Within r²SCAN, a tin-for-phosphorus substitution (site 5 of 5) in Ga5InP5As (space group Cm, No. 8) (1-in-15 replacement) is found to have a calculated widest gap near the Fermi level of 0.301 eV and a calculated gap between filled and empty levels of 0.000 eV.
NH4At (space group P-43m, No. 215) was studied in DD-RSH-CAM, where its calculated widest gap near the Fermi level equals 4.351 eV and its calculated gap between filled and empty levels equals 4.351 eV.
Within HSE06, BSi2P (space group I-42d, No. 122) is found to have a calculated widest gap near the Fermi level of 0.938 eV and a calculated gap between filled and empty levels of 0.938 eV.
Within HSE06, LuLiTe2 (space group P-3m1, No. 164) is found to have a calculated widest gap near the Fermi level of 1.694 eV and a calculated gap between filled and empty levels of 1.694 eV.
Within HISS, a 2D sheet of Mo3W2S2Se8 is found to have a calculated widest gap near the Fermi level of 2.062 eV and a calculated gap between filled and empty levels of 2.062 eV.
An arsenic-for-oxygen substitution in AgNCO (space group P2_1/m, No. 11) (1-in-8 replacement) was studied in r2SCAN+D3(BJ), where its calculated widest gap near the Fermi level equals 1.762 eV and its calculated gap between filled and empty levels equals 0.368 eV.
A neutral vacancy on the magnesium sublattice (site 1 of 2) in Cd3Mg2S5 (space group R3m, No. 160) (30-atom supercell) was studied in r²SCAN, where its calculated widest gap near the Fermi level equals 2.075 eV and its calculated gap between filled and empty levels equals 0.000 eV.
Within HSE06, a molybdenum-for-copper substitution in rhombohedral beta-CuCNS (1-in-8 replacement) (remark: doubtful: the run may have ended in a false, metastable or unconverged electronic or spin state) is found to have a calculated widest gap near the Fermi level of 0.726 eV and a calculated gap between filled and empty levels of 0.000 eV. In the lab, CuCNS (β, R3m) shows an optical gap of 3.6 eV (p-type, absorption edge at 345 nm, diffuse reflectance).
Within r2SCAN+rVV10, an indium-for-silicon substitution in tristrontium silicate (Sr3SiO5) (space group P4/ncc, No. 130) (1-in-4 replacement) is found to have a calculated widest gap near the Fermi level of 3.966 eV and a calculated gap between filled and empty levels of 0.000 eV.
Sb substituting for Te (next to 3 Be and 1 Zn) in BeZnTe2 (space group Pmn21) (1 in 16) was studied in HSE06, where its calculated widest gap near the Fermi level equals 2.459 eV and its calculated gap between filled and empty levels equals 0.000 eV.
A neutral calcium-on-tungsten antisite in WCaSr2N4 (space group Pmn2_1, No. 31) (32-atom supercell) was studied in AM05 (remark: doubtful), where its calculated widest gap near the Fermi level equals 2.098 eV.
Within MS0, Zn substituting for Bi (site 3 of 3) in Bi3InS6 (space group Cm) (1 in 9) (remark: doubtful: the moment doesn't fit the electron count, so bands are partly filled on this k-mesh) is found to have a calculated widest gap near the Fermi level of 1.218 eV and a calculated gap between filled and empty levels of 0.000 eV.
Within HSE06, a neutral vacancy on the gallium sublattice (site 5 of 6) in Ga2PSb (space group P1, No. 1) (24-atom supercell) is found to have a calculated widest gap near the Fermi level of 0.457 eV and a calculated gap between filled and empty levels of 0.000 eV.
A hafnium-for-copper substitution in stannite CZGSe (space group I-42m, No. 121) (1-in-8 replacement) was studied in HSE06 (remark: doubtful), where its calculated widest gap near the Fermi level equals 0.271 eV. As measured, undoped Cu2ZnGeSe4 (phase not stated) has a band gap of 1.63 eV (direct).
Within LDA, InKGe2O6 (space group C2/c, No. 15) is found to have a calculated widest gap near the Fermi level of 2.515 eV and a calculated gap between filled and empty levels of 2.515 eV.
Within HSE06, SnCdPb3S5 (space group Cm, No. 8) is found to have a calculated widest gap near the Fermi level of 0.825 eV and a calculated gap between filled and empty levels of 0.825 eV.
Within HSE12s, a niobium-for-vanadium substitution in gallium vanadate (GaVO4) (space group Cmcm, No. 63) (1-in-6 replacement) is found to have a calculated widest gap near the Fermi level of 5.387 eV and a calculated gap between filled and empty levels of 5.387 eV.
Within r2SCAN+D3(BJ)-ATM, a sodium-for-strontium substitution in RhScSr3O6 (space group R-3c, No. 167) (1-in-12 replacement) is found to have a calculated widest gap near the Fermi level of 2.657 eV and a calculated gap between filled and empty levels of 0.000 eV.
Ag substituting for W in wolframite-type MgWO4 (space group P2/c) (1 in 4) was studied in DSH (remark: doubtful), where its calculated widest gap near the Fermi level equals 2.597 eV. In experiments on undoped MgWO4 (wolframite, P2/c), the band gap is 4.06 eV (direct, optical absorption).
A neutral F interstitial in Ba2H3I (space group P-3m1) (24-atom cell) was studied in r2SCAN+D3(BJ), where its calculated widest gap near the Fermi level equals 1.119 eV and its calculated gap between filled and empty levels equals 0.989 eV.
Within r2SCAN0, a nickel-for-copper substitution (site 2 of 2) in mohite (dicopper tin trisulfide) (1-in-12 replacement) is found to have a calculated widest gap near the Fermi level of 1.624 eV, a calculated gap between filled and empty levels of 1.624 eV, a net spin moment of the cell of 1 μB and a largest spin moment on one atom of 0.978 μB.
A cadmium-for-cobalt substitution (site 2 of 2) in cobalt pyroborate (Co2B2O5) (space group P-1, No. 2) (1-in-8 replacement) was studied in HSE06, where its calculated widest gap near the Fermi level equals 4.356 eV, its calculated gap between filled and empty levels equals 4.356 eV, its net spin moment of the cell equals 21 μB and its largest spin moment on one atom equals 2.718 μB.
A bismuth-for-copper substitution (4-fold site) in dolerophanite (Cu2SO5) (25% Bi doping) was studied in HSE06 (remark: doubtful), where its calculated widest gap near the Fermi level equals 1.668 eV.
Within HSE03+SOC, LiCNS (space group Pnma) is found to have a calculated widest gap near the Fermi level of 4.582 eV and a calculated gap between filled and empty levels of 4.582 eV.